Compound; Space group; Case; Theory; Remark; Highest-frequency Γ mode without LO–TO splitting [1/cm]
SnSiO4; Cmmm; +6.75% shear strain between [001] and [010]; r2SCAN+D3(BJ); without LO-TO splitting; 870